DFT results

Q: What does HISS + transition-state theory with r²SCAN prefactors give for interstitial hydrogen in amorphous gallium zinc oxide (Ga:Zn = 2:1) (168-atom cell, configuration 6) (remark: a learned potential made the glass; the activation energy is too high, to judge by measurements)?
A: The activation energy of the defect's diffusivity (charge +1, 100 to 400 °C) is 1.30 eV and the log10 of the diffusivity's Arrhenius prefactor in cm²/s (charge +1, 100 to 400 °C) is -1.3.

Task: estimate the r²SCAN+rVV10 result for (benzene)(1,3-cyclohexadiene)ruthenium adsorbed on Si(100)-(2×1), with one OH and one H on each dimer, and every OH on the same side of the row (non-dissociative adsorption, θ = 0.85 nm⁻²).
Answer: deformation energy of the surface 0.23 eV, deformation energy of the adsorbate 0.08 eV, interaction energy of the deformed adsorbate and surface -1.11 eV and nonlocal dispersion term of the adsorption energy -0.50 eV

Q: What does LAK on r²SCAN geometries give for an O atom (bonded to 3 In and 1 Ga; 2.77 Å from the defect) at an O vacancy holding one H (charge +1; as H on metal; the missing O was bonded to 2 Ga and 1 Zn; nearest metals Ga at 1.9 Å, Zn at 2.4 Å, Ga at 2.9 Å, Ga at 3.0 Å and In at 3.5 Å) in amorphous InGaZnO4 (remark: such values missed their lab check; a learned potential made the glass)?
A: The quadrupole coupling C_Q of ¹⁷O is -2.45 MHz.

Q: What does HSE06 on r²SCAN geometries give for a Ga atom (bonded to 5 O; 3.82 Å from the defect) at an O vacancy holding one H (charge +1; as H on metal; the missing O was bonded to 3 Ga; nearest metals Ga at 1.7 Å, Ga at 1.8 Å, Ga at 2.2 Å, Ga at 3.5 Å and Ga at 3.5 Å) in amorphous ternary oxide containing gallium and zinc in a mole ratio of 5 to 1 (remark: such values missed their lab check; a learned potential made the glass)?
A: The quadrupole coupling C_Q of ⁷¹Ga is 28.9 MHz.

Q: What does ωB97M-V//ωB97X-D3(BJ) give for gaseous Ru(PMe3) (name: (trimethylphosphine)ruthenium)?
A: The change in the cation's energy on relaxing from the neutral's geometry is -0.22 eV.

Q: What does RPBE on r²SCAN+rVV10 geometries give for single hafnium adatom on suspended monolayer MoSe₂ (1H polytype) without defects (remark: not checked against measurements; the top is a crossing of two electronic states; a lower path may be missing; a trap on the path costs more to leave; the highest hop lies on one face, not in the crossing; assumes that the spin changes freely)?
A: The barrier to pass through the sheet from where it lands is 0.32 eV.

Task: estimate the r²SCAN+rVV10 on rev-vdW-DF2 geometries result for an ordered monolayer of the carboxylic acid C9H18O2 (R-COOH → RCOO* + H*, R = octyl, H* on a surface anion) on bare monoclinic ZrO2(-111) (2.25 molecules per nm², 1 per cell) (remark: this kind of calculation missed its lab check; such changes were mostly too negative).
Answer: change in work function on coating (the step in the vacuum level, with no band bending) -1.14 eV

Task: estimate the rev-vdW-DF2 result for the reaction 27 Mo(s) + MoH2(EtCp)2(g) → 14 Mo2C(s) + 10 H2(g) (remark: this method missed its lab check, putting depositions too far uphill).
Answer: electronic reaction energy -7.38 eV, reaction free energy with each gas at 1 bar (200 °C) -14.75 eV, reaction free energy with each gas at 1 bar (300 °C) -15.79 eV and reaction free energy with each gas at 1 bar (400 °C) -16.87 eV

Q: What does r²SCAN ΔSCF on r²SCAN+rVV10 geometries give for an F atom (bonded to Ti; accepting an H bond from O; one of 4 alike) of intact adsorbed TiF4 on amorphous SiO2 with 4.1 OH per nm² (coverage 0.69 per nm²) (remark: its lab check passed, but had no case like this; one small patch, and a learned potential made the glass; the surface is metastable, as it has a lower form)?
A: The core-level F 1s binding energy (from the vacuum level of the adsorbate-free surface, calibrated to one measured line) is 690.51 eV.

Task: estimate the scalar-relativistic PBE0 result for an isolated pair of neutral Nb and Hf atoms (lowest electronic state found, relative to the separate atoms) (remark: not checked against measurements; lacks spin-orbit coupling, which matters here).
Answer: interaction energy (1.1 Å apart) 129.5 eV, interaction energy (1.2 Å apart) 79.59 eV, interaction energy (1.3 Å apart) 48.29 eV, interaction energy (1.4 Å apart) 28.39 eV, interaction energy (1.5 Å apart) 15.89 eV and interaction energy (1.6 Å apart) 8.209 eV

Q: What does r²SCAN + Landauer transport give for W at the (10-12)[1-210] symmetric tilt grain boundary in hcp Ru (substituting for Ru, 5.84 solute atoms per nm²) (remark: this method missed its lab check on pure metals' clean boundaries; may not be converged)?
A: The specific resistance added to the clean boundary's is 0.005 fΩ m², the specific resistance is 0.549 fΩ m², the mean electron reflection probability is 48.9 % and the Landauer conductance per area is 0.8902 ×10¹⁵ S/m².

Q: What does DD-PBE0 give for an O vacancy in amorphous In-Zn oxide (In:Zn = 1:1) (mean over sites) (remark: a learned potential made the glass; not checked against measurements)?
A: The lowest single-hop barrier (charge +2, the vacancy moves) is 0.58 eV.

Q: What does rev-vdW-DF2 give for NH₃ on EtCp-precovered Ir(111) (1.9 EtCp/nm²) (supercell area of 1.61 nm²) (remark: this method missed its lab check on clean surfaces)?
A: The adsorption energy (negative if bound) is -0.92 eV.

Q: What does ωB97M-V//ωB97X-D3(BJ) give for the fragmentation of gaseous CuF(NH₂)⁺ to Cu(NH₂)⁺ and a neutral F atom (remark: not checked against measurements; the double hybrid and the other functionals disagree; a ground state's spin is unsure)?
A: The dissociation energy at 0 K is 2.24 eV.

Task: estimate the r²SCAN+rVV10//rev-vdW-DF2 result for SiI₃CH₃* on Si-terminated NbSi₂(101̄2) (remark: the same calculation in rev-vdW-DF2 missed its lab check; an adsorbed state has a lower form, perhaps behind a barrier).
Answer: adsorption energy (negative if bound) -0.78 eV and formation energy (against CH4(g), SiH4(g), HI(g) and H2(g)) -2.81 eV

Task: estimate the TASK result for an O vacancy near the interface of nitrided SiO2 on the polar faces of 4H-SiC (4.6 Å into the amorphous SiO2 from interface 1, the Si face, (0001), of 4H-SiC against nitrided SiO2, at a site bonded to 2 Si) (remark: one site in one model; a metastable level in HSE06; the same calculation in HSE06 missed its lab check).
Answer: transition level above valence band of 4H-SiC (+2/+1) 0.10 eV